First-principles data

formula & space group & theory & result \\
\hline
Sc5Co4Ag & P4/mmm & r2SCAN+rVV10 & calculated density 5.82 g cm⁻³; energy above the convex hull of competing phases 2 meV/atom; atomisation energy per atom 4.72 eV atom⁻¹; total DOS at the Fermi energy 0.36 per eV per atom \\
NdB3O6 & C2/c & the study of doping limits (r2SCAN, against HSE06's band edges) & n-type Fermi-level pinning position below the conduction band edge 2.31 eV; p-type doping limit above the VBM 1.21 eV \\
triclinic Si$_{24}$PoSe$_{47}$ & P1 & rev-vdW-DF2 & calculated density 3.78 g cm⁻³; energy above the convex hull of competing phases 24 meV/atom \\
monoclinic PHSF$_2$ & P2$_1$/c & the study of doping limits (r2SCAN+rVV10, against HSE06's band edges) & n-type Fermi-level pinning position below the conduction band edge 1.89 eV; p-type doping limit above the VBM 0.90 eV; larger of the n-type and p-type doping limits 1.89 eV \\